Simulation summary

orthorhombic Fe5PdPt6 (Cmmm, No. 65) was studied in PBEsol, where its atomic volume equals 14 Å³/atom.

rhombohedral CGe5Si8 (R3m, No. 160) (-3% (0001) biaxial strain) was studied in MACE-MPA-0 (machine-learned potential), where its atomic volume equals 19 Å³/atom.

rhombohedral Pb2STe (R3m, No. 160) was studied in SevenNet-l3i5 (machine-learned potential), where its atomic volume equals 31 Å³/atom.

orthorhombic AgAu3Nb6 (Amm2, No. 38) was studied in r2SCAN, where its atomic volume equals 18 Å³/atom.

rhombohedral CNTiV (R3m, No. 160) was studied in PBEsol, where its atomic volume equals 9 Å³/atom.

trigonal S2Se2Te2W3 (P3m1, No. 156) (under 1 GPa pressure) was studied in r²SCAN+D3(BJ), where its atomic volume equals 21 Å³/atom.

Within r2SCAN, SbAlPAs (Pmm2) is found to have an atomic volume of 26 Å³/atom.

orthorhombic LaMn2NSi2 (Cmmm, No. 65) (+0.5% uniaxial strain parallel to [100]) was studied in MACE-MPA-0 (machine-learned potential), where its atomic volume equals 14 Å³/atom.

orthorhombic MnNi5 (Cmmm, No. 65) was studied in MEAM (force field), where its atomic volume equals 11 Å³/atom.

Within HSE06, triclinic Fe3HfSb2Ti (P1, No. 1) is found to have an atomic volume of 15 Å³/atom.

hexagonal Co6MoTi (P-6m2, No. 187) (-3% (0001) biaxial strain) was studied in SevenNet-l3i5 (machine-learned potential), where its atomic volume equals 11 Å³/atom.

Within MS-PBEl, WRu6Ti5 (Cmmm) is found to have an atomic volume of 15 Å³/atom.